DFT results

[r²SCAN] a-InGaZnO4 (cooling rate 270 K/ps), O atom (bonded to 1 In, 1 Ga and 1 Zn; 2.60 Å from the defect) at interstitial H (charge -1; as a hydroxyl; nearest metals Ga at 2.5 Å, Zn at 2.6 Å, Ga at 2.6 Å, In at 2.8 Å and Ga at 3.0 Å) (remark: not checked against measurements; a learned potential made the glass; metals trap two of the electrons, and in HSE06 such forms are almost never as stable as charge +1; includes a lasting rearrangement of the glass; without the cell's charged background, about 0.2 eV higher per unit of positive charge; with the core hole its sign may differ): initial-state O 1s binding-energy shift (relative to its element's mean in the defect-free film) = 0.02 eV, initial-state O 1s binding-energy shift (relative to the same atom without the defect) = -0.02 eV